Computed values

Task: estimate the r²SCAN+rVV10 result for the reaction O-H* + Ru(EtCp)2 → O-Ru(EtCp)* + EtCpH (Ru(EtCp)2 = bis(ethylcyclopentadienyl)ruthenium) at a full inhibitor layer of acetic acid (bound by AcOH + OH* → C2H3O2* + H2O; 3.4 per nm²), less one molecule per cell, on amorphous SiO₂ with 4.1 OH/nm² (lateral cell area: 1.45 nm²) (remark: one patch of a glass that a learned potential made; the slab has a lower form).
Answer: d(H–C) of the reacting pair at the TS 1.15 Å, d(Ru–O) of the reacting pair at the TS 2.86 Å, d(O–H) of the reacting pair at the TS 1.66 Å, d(Ru–C)_TS, shortest of 5 reacting pairs 2.18 Å and longest reacting Ru–C distance at the TS (of 5) 2.39 Å

Task: estimate the r²SCAN+rVV10 result for the reaction O-H* + MoCp2H2 → O-MoH2(C5H5)* + CpH (MoCp2H2 = bis(cyclopentadienyl)dihydridomolybdenum) at a full inhibitor layer of acetic acid (bound by AcOH + OH* → C2H3O2* + H2O; 5.4 per nm²) on amorphous Al₂O₃ with 7.2 OH/nm² (lateral cell area: 1.11 nm²) (remark: one patch of a glass that a learned potential made; the reference layer relaxed to a lower form; the slab has a lower form).
Answer: d(H–C) of the reacting pair at the TS 1.45 Å, d(Mo–O) of the reacting pair at the TS 2.09 Å, d(O–H) of the reacting pair at the TS 1.24 Å, d(Mo–C)_TS, shortest of 5 reacting pairs 3.05 Å and longest reacting Mo–C distance at the TS (of 5) 4.75 Å

Q: What does r²SCAN+rVV10 give for the reaction N-H* + Ru(tmm)(CO)3 → N-Ru(CO)3(tmm·H)* (Ru(tmm)(CO)3 = tricarbonyl(trimethylenemethane)ruthenium) at a full inhibitor layer of acetylacetone (enol) (bound by Hacac + NH2* → C5H7O2* + NH3; 3.4 per nm²), less one molecule per cell, on a-Si₃N₄ with 4.3 NH₂/nm² and 4.3 NH/nm² (lateral cell area: 1.16 nm²) (remark: one patch of a glass that a learned potential made; the slab has a lower form)?
A: The d(H–C) of the reacting pair at the TS is 1.46 Å, the d(Ru–N) of the reacting pair at the TS is 2.35 Å, the d(N–H) of the reacting pair at the TS is 1.25 Å and the d(Ru–C) of the reacting pair at the TS is 3.23 Å.

Q: What does r²SCAN+rVV10 give for the reaction O-H* + Ru(EtCp)2 → O-Ru(EtCp)* + EtCpH (Ru(EtCp)2 = bis(ethylcyclopentadienyl)ruthenium) at a full inhibitor layer of butanethiol (bound by BuSH + OH* → C4H9S* + H2O; 2.7 per nm²), less one molecule per cell, on amorphous TiO2 with 4.1 OH per nm² (1.46 nm² cell) (remark: one patch of a glass that a learned potential made)?
A: The d(H–C) of the reacting pair at the TS is 1.58 Å, the d(Ru–O) of the reacting pair at the TS is 2.26 Å, the d(O–H) of the reacting pair at the TS is 1.11 Å, the d(Ru–C)_TS, shortest of 5 reacting pairs is 2.11 Å and the longest reacting Ru–C distance at the TS (of 5) is 2.98 Å.

Q: What does r²SCAN+rVV10 give for the reaction O-H* + Ru(EtCp)2 → O-Ru(EtCp)* + EtCpH (Ru(EtCp)2 = bis(ethylcyclopentadienyl)ruthenium) at a full inhibitor layer of ethanol (bound by EtOH + OH* → C2H5O* + H2O; 4.5 per nm²), less one molecule per cell, on hydroxylated m-ZrO₂(1̄11) with 4.5 bridging OH/nm² (lateral cell area: 1.33 nm²)?
A: The d(H–C) of the reacting pair at the TS is 1.26 Å, the d(Ru–O) of the reacting pair at the TS is 2.05 Å, the d(O–H) of the reacting pair at the TS is 1.37 Å, the d(Ru–C)_TS, shortest of 5 reacting pairs is 2.30 Å and the longest reacting Ru–C distance at the TS (of 5) is 3.06 Å.

Task: estimate the r²SCAN+rVV10 result for the reaction O-H* + Ru(tmm)(CO)3 → O-Ru(CO)3(tmm·H)* (Ru(tmm)(CO)3 = tricarbonyl(trimethylenemethane)ruthenium) at a full inhibitor layer of acetylacetone (enol) (bound by Hacac + OH* → C5H7O2* + H2O; 3.1 per nm²), less one molecule per cell, on amorphous Ta₂O₅ with 4.7 OH/nm² (lateral cell area: 1.27 nm²) (remark: one patch of a glass that a learned potential made; the slab has a lower form).
Answer: d(H–C) of the reacting pair at the TS 1.26 Å, d(Ru–O) of the reacting pair at the TS 3.20 Å, d(O–H) of the reacting pair at the TS 1.49 Å and d(Ru–C) of the reacting pair at the TS 2.46 Å

Q: What does r²SCAN+rVV10 give for the reaction O-H* + HfCp2Me2 → O-Hf(C5H5)2Me* + CH4 (HfCp2Me2 = bis(cyclopentadienyl)dimethylhafnium) at a full inhibitor layer of butanethiol (bound by BuSH + OH* → C4H9S* + H2O; 3.3 per nm²), less one molecule per cell, on amorphous HfO₂ with 6.7 OH/nm² (lateral cell area: 1.19 nm²) (remark: one patch of a glass that a learned potential made)?
A: The d(H–C) of the reacting pair at the TS is 1.53 Å, the d(Hf–O) of the reacting pair at the TS is 2.20 Å, the d(O–H) of the reacting pair at the TS is 1.10 Å and the d(Hf–C) of the reacting pair at the TS is 2.59 Å.

Q: What does r²SCAN+rVV10 give for the reaction O-H* + Ru(tmm)(CO)3 → O-Ru(CO)3(tmm·H)* (Ru(tmm)(CO)3 = tricarbonyl(trimethylenemethane)ruthenium) at a full inhibitor layer of (dimethylamino)trimethylsilane (bound by SiMe3(NMe2) + H* → SiC3H9* + C2H7N; 2.7 per nm²) on a-WO₃ surface (4.1 OH nm⁻²) representing the native oxide of tungsten (lateral cell area: 1.46 nm²) (remark: one patch of a glass that a learned potential made)?
A: The d(H–C) of the reacting pair at the TS is 1.09 Å, the d(Ru–O) of the reacting pair at the TS is 2.62 Å, the d(O–H) of the reacting pair at the TS is 2.49 Å and the d(Ru–C) of the reacting pair at the TS is 3.04 Å.